Compound, Space group, System, Method, Lowest optical-branch frequency at the BZ center (negative for an imaginary mode) [cm⁻¹]
AlNi2La2Si, P4mm, -, PBEsol, 75.24
ordered Mg0.25Cd0.25Zn0.5Se0.5S0.5, C2, -0.75% (001) biaxial strain, r²SCAN, 66.48